Simulation summary

r2SCAN linear response, Monte Carlo gives TaMnCo₂Sb₂ [I4̄2d] (transition: Curie) a Curie temperature from linear response of 512 K.